Calculated properties

| Formula | Symmetry | Case | Theory | Tensile surface stress averaged over directions [N/m] |
|---|---|---|---|---|
| MnNb3Se6 | P6322 | (10-10) facet, outermost layer half a plane of Nb2Se4, subsurface MnNb2Se4 | r2SCAN | 0.2 |